Calculated properties

formula; space group; theory; formation energy [eV per atom]
monoclinic C6H4BCl3N2Te; No. 12; r2SCAN+D3(BJ)+SOC; -0.26